Compound & Symmetry & Case & Method & Result \\
\hline
Li2AuCd & Fm-3m & neutral Au-on-Li antisite, 32-atom cell, from the pure elements & PET-OMat-S (machine-learned potential) & E$_{f}$ 0.22 eV \\
Ge2 Sc2 Se5 & P$\bar{3}$m1 & - & LDA & G$_{H}$ 25.58 GPa; isotropic Young's modulus in the Voigt–Reuss–Hill (VRH) scheme 64.61 GPa; stiffness matrix element C11 109.7 GPa; stiffness matrix element C12 28.79 GPa; stiffness matrix element C13 21.50 GPa; stiffness matrix element C33 62.65 GPa \\
ordered Si$_{0.5}$Ge$_{0.2}$Sn$_{0.3}$ & R3m & - & MACE-MPA-0 (machine-learned potential) & E$_{f}$ 0.12 eV per atom \\
ruthenium ditelluride(001) surface & Pa$\bar{3}$ & 9.6 Å film & GGA-PBEsol & mean distance to the closest neighbouring atom 2.574 Å; vertical distance between the film's topmost and bottommost nuclei 7.968 Å; shortest interatomic distance 2.525 Å \\